DFT results

## bare TiN(100), surface Ti atom (bonded to 5 N, and to C of the adsorbate; 0.1 Å above the adsorbate-free surface's top heavy atom) beside intact adsorbed HCHO, coverage 0.86 per nm²
r2SCAN ΔSCF on r2SCAN+rVV10 geometries results
remark: its lab check passed, but had no case like this; its calibration, in a metal, may not carry over
BE(Ti 2p3/2) relative to the Fermi edge with single-line experimental calibration: 455.03 eV

## pristine C54 TiSi₂(001), surface Ti atom (bonded to 8 Si, and to S of the adsorbate; level with the adsorbate-free surface's top heavy atom) beside reacted SO2 (split into 2 × O (on Si and Ti) and S (on Si and Ti)), areal coverage of 0.64 per square nanometer
RPBE ΔSCF on r2SCAN+rVV10 geometries results
remark: its lab check passed, but had no case like this; the thin slab distorts; the surface is metastable, as it has a lower form; its calibration, in a metal, may not carry over; other products may be lower
BE(Ti 2p3/2) relative to the Fermi edge with single-line experimental calibration: 453.96 eV